crystal, theory, remark, E_a along the proposed path (from the adsorbed reactant) [eV]
the reaction SiHCl2* → SiHCl* + Cl* on Si/Ti-terminated Ti5Si3(0001), r2SCAN+rVV10//rev-vdW-DF2, "the same calculation in rev-vdW-DF2 missed its lab check; run without spin, with rev-vdW-DF2's change with spin added; the program warned about an electronic state; no saddle was found on the path", 0.49